Simulation summary

the dissociation of adsorbed SiH2CH3 into adsorbed CH3 and adsorbed SiH2 on the Ru/Si-terminated (110) surface of CsCl-type RuSi was studied in rev-vdW-DF2 (remark: not checked against measurements), where its reaction energy (each species adsorbed separately) equals 0.97 eV. The reaction O-H* + O-Hf(NMe2)3* → (O)2Hf(NMe2)2* + HNMe2 (later ligand exchange; following O-H* + Hf(NMe2)4 → O-Hf(NMe2)3* + HNMe2; the grafted Hf is bonded to one O and one OH of the surface) on amorphous InGaZnO4 with 6.9 OH per nm² (1.16 nm² cell) was studied in r2SCAN+rVV10 (remark: not checked against measurements; may be largely strain; one patch of a glass that a learned potential made; other bonds change too), where its reaction energy (to the separated products) equals 0.20 eV, its reaction energy (to the adsorbed products, before desorption) equals -0.68 eV and its desorption energy of the gaseous product equals 0.89 eV. The reaction [C5H7O2]* + Ru(chd)(CO)3 → [C5H7O2]Ru(chd)(CO)2* + CO (Ru(chd)(CO)3 = tricarbonyl(1,3-cyclohexadiene)ruthenium) at a full inhibitor layer of acetylacetone (enol) (bound by Hacac → C5H7O2* + ½ H2; 2.5 per nm²) on clean Ru(0001) (1.57 nm² supercell) was studied in r2SCAN+rVV10 (remark: not checked against measurements), where its reaction energy (from the separated reactants to the adsorbed products) equals 0.60 eV and its reaction energy (from the separated reactants to the separated products) equals 0.82 eV. Within rev-vdW-DF2, MoOI2(a) → MoI2(a) + O(a) on the Mo(321) facet (remark: this method puts whole depositions too far uphill; a bond is so stretched that an adsorbate may be little more than its pieces) is found to have a reaction energy (each species adsorbed separately) of -0.27 eV. Within ωB97M-V//r2SCAN+rVV10 with a CCSD(T) cluster correction, the reaction Cl* + H* → HCl(g) (recombinative desorption) at the two atoms of one dimer (Si-Cl and Si-H) on otherwise hydrogen-covered Si0.75Ge0.25(001)-(2×1) surface, epitaxially strained to the Si lattice parameter (−1.0%) (2.36 nm² surface cell) (remark: not checked against measurements; one random arrangement of the alloy) is found to have a reaction energy (to the separated products) of 3.02 eV, a reaction energy (to the adsorbed products, before desorption) of 2.80 eV and a desorption energy of the gaseous product of 0.22 eV. Within rev-vdW-DF2, the reaction Ir(CH2CHCH2)* + O* → Ir(CH2CCH2)* + OH* on Ir(111) (remark: this method puts whole depositions too far uphill) is found to have a reaction energy (each species adsorbed separately) of 0.62 eV. CH3CH(a) → CH3C(a) + H(a) on the Cu(111) facet was studied in RPBE//rev-vdW-DF2 (remark: not checked against measurements), where its reaction energy (each species adsorbed separately) equals 0.18 eV. Within RPBE//rev-vdW-DF2, CH2CC* → CH2* + C2* on the N-terminated ε-TaN(10-11) surface (remark: not checked against measurements) is found to have a reaction energy (each species adsorbed separately) of 0.12 eV. H atom transfer from adsorbed CH3CH2C to the Si-terminated C54-TiSi2(111) surface, leaving CH3CHC* was studied in rev-vdW-DF2 (remark: not checked against measurements), where its reaction energy (each species adsorbed separately) equals 0.14 eV. Within optB88-vdW//rev-vdW-DF2, *CH2CH → *CH2C + *H on the Al/Ir-terminated IrAl(110) facet (remark: not checked against measurements) is found to have a reaction energy (each species adsorbed separately) of -0.02 eV. The reaction HfI4 → HfI3* + I* on clean (100) surface of TiN (1.16 nm² supercell) was studied in optB88-vdW//r2SCAN+rVV10 (remark: not checked against measurements), where its reaction energy (from the separated reactants to the adsorbed products) equals -2.59 eV. Within r2SCAN+rVV10, the reaction H* + H* → H2(g) (recombinative desorption) with one atom from each of two neighbouring top atoms that aren't dimerised (SiH-H and SiH-H) on H-covered Si(001)-2×1 (2.36 nm² cell) (remark: not checked against measurements) is found to have a reaction energy (to the separated products) of 0.20 eV, a reaction energy (to the adsorbed products, before desorption) of 0.17 eV and a desorption energy of the gaseous product of 0.03 eV. The reaction SiH4(g) → SiH3* + H* (dissociative adsorption; SiH3 goes to the Ga adatom and H to the Ga rest atom) at an adatom and the nearest rest atom (bare Ga and bare Ga) on clean GaN(0001)-(2×2) with Ga adatoms (1.05 nm² surface cell) was studied in ωB97M-V//r2SCAN+rVV10 (remark: not checked against measurements; other bonds change too; the product isn't quite the equation's), where its reaction energy (from the separated reactants to the product) equals -1.47 eV. Within r2SCAN+rVV10//rev-vdW-DF2, the reaction RhO(MeCp)* → RhO* + (MeCp)* on Rh(211) (remark: this method puts whole depositions too far uphill; the slab's lower magnetic state isn't used) is found to have a reaction energy (each species adsorbed separately) of -0.52 eV. The reaction [C4H9O3P]H* + HfCp(NMe2)3 → [C4H9O3P]Hf(C5H5)(NMe2)2* + HNMe2 (HfCp(NMe2)3 = (cyclopentadienyl)tris(dimethylamido)hafnium) at a full inhibitor layer of butylphosphonic acid (bound by BuPO3H2 + OH* → PC4H10O3* + H2O; 3.4 per nm²), less one molecule per cell, on amorphous SiO2 with 4.1 OH per 100 Å² of surface (1.45 nm² supercell) was studied in optB88-vdW//r2SCAN+rVV10 (remark: not checked against measurements; one patch of a glass that a learned potential made; the slab has a lower form), where its reaction energy (from the separated reactants to the adsorbed products) equals -2.18 eV and its reaction energy (from the separated reactants to the separated products) equals -1.49 eV. The reaction Si-O + H2O → Si-OH + H-O of one molecule with one Si-O bond in CaMgSi2O6 with an amorphous structure (lowest among the bonds of this kind examined) was studied in r2SCAN on r2SCAN+rVV10 geometries (remark: the same calculation in r2SCAN+rVV10 missed its lab check on reaction energies; a learned potential made the glass; the search is unsure in glasses with a metal), where its reaction energy (from the free gas and the empty glass, negative if favourable) equals -0.84 eV.